DFT results

CoFe3Sc2 (R-3m); r2SCAN meta-GGA; log moment slope with log volume: 0.83; hydrostatic bulk modulus: 128 GPa
CuCa3Ba (Pm-3m); r2SCAN meta-GGA; mean Bader charge (Ba): 0.58 e; mean Bader charge (Ca): 0.99 e; mean Bader charge (Cu): -3.54 e
FeCr3P4 (Pm); r2SCAN meta-GGA; energy of formation: -0.48 eV per atom
Cd3MgTe4 (P-43m); GW (G0W0 from r2SCAN); calculated band gap: 2.32 eV
AuTa2 (P42/mnm); r2SCAN meta-GGA; calculated band gap: 0.00 eV
Zn2MgO3 (Cc); r2SCAN meta-GGA; distance to the next valence band: 0.00 eV
Hf4C2N (C2/m); r2SCAN meta-GGA; states at Fermi level with spin-orbit coupling: 0.31 per eV per atom; cohesive energy with spin-orbit coupling: 7.44 eV/atom
NiBa2F6 (I4/mmm); r2SCAN+U; shear modulus: 34.3 GPa; Young's modulus: 88.3 GPa; Poisson ratio: 0.29; density: 5.54 g/cm³; hydrostatic bulk modulus: 68.1 GPa; universal anisotropy index: 0.36
SrCaGa2Si2 (P63/mmc); r2SCAN meta-GGA; mean interband ε2 from 800 to 2500 nm: 9.8
SnPt3La2 (P63/mmc); r2SCAN meta-GGA; wavelength (dip in reflectance): 550 nm; reflectance (dip in reflectance): 45 %
C13H16N2O3Pd (P-1); r2SCAN+rVV10; energy above hull: 173 meV/atom; cohesive energy: 4.80 eV/atom; density: 1.87 g/cm³
Cd4HgS5 (R3m); HSE06 hybrid DFT; calculated least direct gap: 1.54 eV; calculated band gap with spin-orbit coupling: 1.53 eV; calculated least direct gap with spin-orbit coupling: 1.53 eV